Computed values

Calculations on a two-atom system of uncharged Mg and Ni in free space (lowest state found, E(AB) − E(A) − E(B)) with scalar-relativistic PBE0 (remark: not checked against measurements) yield an interaction energy (0.15 Å apart) of 11280.8 eV, an interaction energy (0.2 Å apart) of 6446.3 eV, an interaction energy (0.25 Å apart) of 4109.4 eV, an interaction energy (0.3 Å apart) of 2705.3 eV, an interaction energy (0.35 Å apart) of 1817.2 eV and an interaction energy (0.4 Å apart) of 1260.7 eV. With r²SCAN+rVV10, we obtain for a free-standing (011) slab of polar orthorhombic (Pca21) Hf0.5Zr0.5O2 with 8 cation layers (polar along c, Hf and Zr ordered in alternate layers, positive face with 2 adsorbed H2O minus 1 H⁺, negative face with 2 adsorbed H2O plus 1 H⁺, all per 37 Å²) (remark: not checked against measurements) a change from the bulk in the spacing between cation layers 1 and 2 (counted from the polarization's positive face) of -6.7 %, a change from the bulk in the spacing between cation layers 2 and 3 (counted from the polarization's positive face) of 3.3 %, a change from the bulk in the spacing between cation layers 3 and 4 (counted from the polarization's positive face) of -0.8 %, a change from the bulk in the spacing between cation layers 4 and 5 (counted from the polarization's positive face) of 0.4 %, a change from the bulk in the spacing between cation layers 5 and 6 (counted from the polarization's positive face) of -0.2 % and a change from the bulk in the spacing between cation layers 6 and 7 (counted from the polarization's positive face) of 0.8 %. Calculations on the (F(i)–V(Ge)) defect complex in zincblende SiGe (F-43m, no. 216) (an ordered alloy, charge -1, spin 1, about Cs symmetry, nucleus: Si with 4 Ge at 2.40 to 2.42 Å, 2.42 Å from the atom with the most spin, mean of 2 alike, the lower in isotropic coupling's size of 2 such) with PBEsol on HSE06 geometries yield a net spin on the atom (in its Voronoi cell) of 0.051 electrons. With transition-state theory on r²SCAN+rVV10, we obtain for the reaction O-H* + Hf(NMe2)4 → O-Hf(NMe2)3* + HNMe2 (Hf(NMe2)4 = tetrakis(dimethylamido)hafnium) at a full inhibitor layer of aniline (bound by aniline + OH* → C6H6N* + H2O; 4.2 per nm²), less one molecule per cell, on a-HfO2 with a surface OH coverage of 6.7 per nm² (1.19 nm² slab cell, gas phase at 10 Pa) (remark: not checked against measurements; a surface atom is drawn up, over an unknown barrier; an unconfirmed saddle; one patch of a glass that a learned potential made; with estimated vibrations) a Arrhenius activation energy of the reaction from the adsorbed state (250 °C) of 1.18 eV, a log10 of the prefactor of the reaction from the adsorbed state in s⁻¹ (250 °C) of 9.2, a log10 of the rate constant of the reaction from the adsorbed state in s⁻¹ (250 °C) of -2.2, a log10 of the reverse rate constant in s⁻¹ (250 °C) of 6.4 and a log10 of the reaction probability per collision (250 °C) of -13.4. Calculations on the band of the antisymmetric Si-H stretch of SiH3 bonded to Si (4 modes per cell) at the reacting site after the step Si2H6(g) → SiH3* + SiH3* (at the two atoms of one dimer (bare Si and bare Si)) on otherwise H-covered Si0.25Ge0.75(001)-2×1 (2.5 nm² cell) with GGA-PBEsol (remark: the product may have lower forms) yield a harmonic wavenumber (intensity-weighted mean) of 2141 cm-1. Calculations on the gas-phase reaction MgH2 + H2O → MgH(OH) + H2 with CCSD(T)//PBE0-D3(BJ) (remark: not checked against measurements; the reactants first form a complex; the barrier from the reactants' complex may be much higher) yield an activation enthalpy at 298 K (one step, from separated reactants) of -37.5 kJ/mol. Calculations on CHF3 adsorbed on bare TiN(100) (coverage 0.86 per nm², intact) with r²SCAN+rVV10 (remark: the program warned about an electronic state) yield a shortest bond from adsorbate F to surface Ti of 2.63 Å, a largest change in C-F bond length on adsorption of 0.014 Å and a largest change in C-H bond length on adsorption of -0.002 Å. With LAK, we obtain for Rh3YB2 (P6/mmm, no. 191) (at the r2SCAN equilibrium geometry) a mean Fermi velocity of 6.09 ×10⁵ m/s.